Simulation summary

Q: What does DFT-PBEsol give for FePtNi2 in P4/mmm?
A: The lowest optical phonon frequency at Γ (imaginary shown as negative) is 140.8 cm-1.

Task: estimate the HISS result for SrGa2Se2Te2 in Cccm.
Answer: lowest optical phonon frequency at Γ (imaginary shown as negative) 36.25 cm-1

Task: estimate the DFT-PBEsol result for BaAu2O2 in I41/amd.
Answer: lowest optical phonon frequency at Γ (imaginary shown as negative) 26.19 cm-1, average high-frequency dielectric constant 6.881 and directionally averaged long-wavelength refractive index 2.623

Task: estimate the hybrid DFT (HSE06) result for Cd4Cu in I4/mmm.
Answer: lowest optical phonon frequency at Γ (imaginary shown as negative) 45.10 cm-1

Q: What does DFT (r2SCAN) give for In4GeS3 in I4/mmm (+2% strain applied along the [100] axis)?
A: The lowest optical phonon frequency at Γ (imaginary shown as negative) is 35.75 cm-1.

Task: estimate the SOGGA result for RuCo2Ga in Fm-3m.
Answer: lowest optical phonon frequency at Γ (imaginary shown as negative) 183.2 cm-1

Task: estimate the DFT (LDA) result for Li5NBr2 in Immm.
Answer: lowest optical phonon frequency at Γ (imaginary shown as negative) 85.07 cm-1, average high-frequency dielectric constant 3.889 and directionally averaged long-wavelength refractive index 1.972

Task: estimate the MACE-MPA-0 (machine-learned potential) result for CaPdGa2Ge in I4mm.
Answer: lowest optical phonon frequency at Γ (imaginary shown as negative) 73.01 cm-1

Q: What does rVV10 give for InSiTe3 in P-31m (-1.6% uniaxial strain along [1-100])?
A: The lowest optical phonon frequency at Γ (imaginary shown as negative) is 26.72 cm-1.

Task: estimate the DFT-PBEsol result for BaCaAs2 in P-6m2.
Answer: lowest optical phonon frequency at Γ (imaginary shown as negative) 96.74 cm-1

Q: What does DFT-PBEsol give for K2AcLaO4 in P2/m?
A: The lowest optical phonon frequency at Γ (imaginary shown as negative) is 59.81 cm-1, the average high-frequency dielectric constant is 3.708 and the directionally averaged long-wavelength refractive index is 1.926.

Task: estimate the PET-OMat-S (machine-learned potential) result for Rh2In3 in P-3m1 (P = 4 GPa).
Answer: lowest optical phonon frequency at Γ (imaginary shown as negative) 106.0 cm-1

Task: estimate the DFT-PBEsol result for Be3Zn3S5Se in P3m1.
Answer: lowest optical phonon frequency at Γ (imaginary shown as negative) 46.13 cm-1, average high-frequency dielectric constant 5.907, directionally averaged long-wavelength refractive index 2.430 and extraordinary minus ordinary refractive index 0.037

Q: What does HSE12 give for Pb2TaO4 in I4/mmm (P = 2 GPa)?
A: The lowest optical phonon frequency at Γ (imaginary shown as negative) is -63.65 cm-1.

Q: What does SOGGA give for IrInS in Pmn21?
A: The lowest optical phonon frequency at Γ (imaginary shown as negative) is 67.29 cm-1.

Q: What does DFT (r2SCAN) give for Co4Zn in I4/m (P = 4 GPa)?
A: The lowest optical phonon frequency at Γ (imaginary shown as negative) is 195.7 cm-1.

Task: estimate the hybrid DFT (HSE06) result for lutetium monosilicide (LuSi) in Cmcm (constrained to the HfSi lattice).
Answer: lowest optical phonon frequency at Γ (imaginary shown as negative) 136.6 cm-1

Task: estimate the hybrid DFT (HSE06) result for LiPd2In in Fm-3m.
Answer: lowest optical phonon frequency at Γ (imaginary shown as negative) 116.7 cm-1

Q: What does PET-OMat-S (machine-learned potential) give for Y2ScZn in P4mm?
A: The lowest optical phonon frequency at Γ (imaginary shown as negative) is 97.72 cm-1.

Task: estimate the HSEsol result for CaYAg2Ge2 in P-3m1.
Answer: lowest optical phonon frequency at Γ (imaginary shown as negative) -39.14 cm-1

Task: estimate the hybrid DFT (HSE06) result for CaAlGa3O7 in P1 (uniaxial [010] strain of +2%, laterally clamped).
Answer: lowest optical phonon frequency at Γ (imaginary shown as negative) 92.19 cm-1

Q: What does DFT-PBEsol give for L12 CrPt3 in Pm-3m (+2.25% biaxial strain in the (110) plane)?
A: The lowest optical phonon frequency at Γ (imaginary shown as negative) is 110.7 cm-1.

Q: What does SevenNet-l3i5 (machine-learned potential) give for Co2Al3 in P-3m1?
A: The lowest optical phonon frequency at Γ (imaginary shown as negative) is 203.2 cm-1.

Q: What does hybrid DFT (HSE06) give for ordered Si0.1Ge0.9 in I-4m2 (-0.8% strain applied along the [110] axis)?
A: The lowest optical phonon frequency at Γ (imaginary shown as negative) is 67.23 cm-1.

When unstrained InGaZnO4 (phase not stated) is measured, the electronic permittivity is 3.6.
Q: What does DFT (r2SCAN) give for InGaZnO4 in R3m (-4.5% uniaxial strain along [11-20], other dimensions held)?
A: The lowest optical phonon frequency at Γ (imaginary shown as negative) is 83.78 cm-1, the average high-frequency dielectric constant is 3.985 and the directionally averaged long-wavelength refractive index is 1.996.

Q: What does DFT-PBEsol give for TiGaSi in Cmcm (-2.4% biaxial strain in the (001) plane)?
A: The lowest optical phonon frequency at Γ (imaginary shown as negative) is 118.2 cm-1.

Task: estimate the DFT (LDA) result for Ti2HgCl4 in C2/m.
Answer: lowest optical phonon frequency at Γ (imaginary shown as negative) 16.96 cm-1

Task: estimate the PET-OMat-S (machine-learned potential) result for palladium monosilicide (PdSi) in P4/nmm.
Answer: lowest optical phonon frequency at Γ (imaginary shown as negative) 124.1 cm-1

Q: What does DFT-PBEsol give for ordered In0.8Ga0.2Sb in Imm2 ((001) biaxial strain, ε = -2.4%)?
A: The lowest optical phonon frequency at Γ (imaginary shown as negative) is 31.94 cm-1.

Task: estimate the DFT (r2SCAN) result for ordered Ge0.4Si0.6 in R3m.
Answer: lowest optical phonon frequency at Γ (imaginary shown as negative) 63.51 cm-1, orientation-averaged phonon thermal conductivity at 300 K 77.28 W/m-K, κ_L (⊥ c, 300 K) 86.52 W/m-K, lattice contribution to the c-axis thermal conductivity at 300 K 58.80 W/m-K and orientation-averaged phonon thermal conductivity at 300 K for isotopically pure material 93.71 W/m-K

Task: estimate the rVV10 result for C2HgN2S2 in C2/m.
Answer: lowest optical phonon frequency at Γ (imaginary shown as negative) 34.99 cm-1

Q: What does DFT (LDA) give for ordered Sr0.5Ca0.5Cd in Fm-3m?
A: The lowest optical phonon frequency at Γ (imaginary shown as negative) is 61.32 cm-1.